{"formula": "tetragonal scheelite BiVO4", "sg": "I41/a", "xc": "r²SCAN", "hole mass (harmonic mean over directions) [m_e]": 1.175}